Computed values

r2SCAN gives CaIn₂O₄ [#62] a mean Bader atomic volume of calcium of 11.6 Å³, a mean Bader atomic volume of indium of 11.6 Å³ and a mean Bader atomic volume of oxygen of 13.3 Å³.
r2SCAN gives SnTa3(PO4)6 [R3] a mean Bader atomic volume of tin of 9.3 Å³, a mean Bader atomic volume of tantalum of 9.4 Å³, a mean Bader atomic volume of phosphorus of 2.7 Å³ and a mean Bader atomic volume of oxygen of 16.4 Å³.
r2SCAN predicts that Zr₄Co₂Ga₅ [#10] has a mean Bader atomic volume of zirconium of 14.8 Å³, a mean Bader atomic volume of cobalt of 15.9 Å³ and a mean Bader atomic volume of gallium of 19.7 Å³.
r²SCAN+rVV10 predicts that Cs₂TcICl₅ [#107] has a mean Bader atomic volume of cesium of 36.5 Å³, a mean Bader atomic volume of technetium of 12.9 Å³, a mean Bader atomic volume of iodine of 42.1 Å³ and a mean Bader atomic volume of chlorine of 31.1 Å³.